Simulation summary

According to r2SCAN+U+rVV10, K₃Mn₂InCl₉ (space group P3̄m1, trigonal) has a calculated electronic band gap of 0.0 eV. At the DFT (r2SCAN) level, YMgZr (space group Pmmn, orthorhombic) shows an imaginary part of the dielectric constant due to interband transitions at 3 eV of 12 and an imaginary part of the dielectric constant due to interband transitions at 5 eV of 4.7. According to DFT (r2SCAN), Pt₃AuZn₈ (space group I4/mmm, tetragonal) has a DOS at E_F with SOC of 0.27 per eV per atom. At the hybrid DFT (HSE06) level, C₂₁H₁₈O₇ (space group P1, triclinic) shows a calculated minimum direct band gap of 2.52 eV and a calculated fundamental gap including spin–orbit effects of 2.50 eV.